a 2-atom Sn cluster on Si(100)-(2×1), with one H on each dimer atom was studied in r²SCAN+rVV10 (remark: this method missed its lab check; reactions weren't searched for, so a lower one may exist), where its ΔE (surface-bond-breaking vs lowest-energy intact configuration) equals -0.70 eV.